Computed values

loss of one H atom from adsorbed NH₃ to the Rh(111) surface, leaving NH₂* and H*, at a CO precoverage of 9.9 per nm², slab cell with a surface area of 1.01 nm²
functional: harmonic transition-state theory on r2SCAN+rVV10//rev-vdW-DF2
remark: the same calculation in rev-vdW-DF2 missed its lab check on clean surfaces' barriers; the slab's lower magnetic state isn't used
log10 kf(200 °C) in s⁻¹: -6.2
log10 kf(300 °C) in s⁻¹: -2.7
log10 kf(400 °C) in s⁻¹: -0.3
common logarithm of the rate constant of the back reaction in s⁻¹ per site, at 300 °C and unit coverages: 5.2
decadic logarithm of the reactive sticking coefficient at 300 °C in the absence of blocking by the layer: -4.7

the reaction Ru(C2H5)Cp(CO)2* → Ru(C2H5)(CO)2* + (Cp)* on Ru(0001) precovered with 5.0 O per nm², 1.59 nm² cell
functional: harmonic transition-state theory on RPBE//rev-vdW-DF2
remark: the barrier may be too high, as the path starts above the reactants' lowest state; DFT didn't follow the whole path; may be too fast, as any rise to the separated fragments isn't counted; the reactant is unbound in this method, so this means little
log10 kf(200 °C) in s⁻¹: 0.8
log10 kf(300 °C) in s⁻¹: 2.8
log10 kf(400 °C) in s⁻¹: 4.3

the reaction CHCHCHC* → CCHCHC* + H* on Ir(100)
functional: harmonic transition-state theory on rev-vdW-DF2
remark: this method missed its lab check on barriers
log10 kf(200 °C) in s⁻¹: 8.5
log10 kf(300 °C) in s⁻¹: 9.4
log10 kf(400 °C) in s⁻¹: 10.0
common logarithm of the rate constant of the back reaction in s⁻¹ per site, at 300 °C and unit coverages: 6.3

reaction MoCp2Cl2* → MoCp2Cl* + Cl* on Mo(110) precovered with 11.4 Si per nm², slab cell with a surface area of 1.75 nm²
functional: harmonic transition-state theory on rev-vdW-DF2
remark: this method missed its lab check on clean surfaces' barriers; the surface itself rearranges; may be too fast, as any rise to the separated fragments isn't counted
log10 kf(200 °C) in s⁻¹: 10.8
log10 kf(300 °C) in s⁻¹: 11.2
log10 kf(400 °C) in s⁻¹: 11.5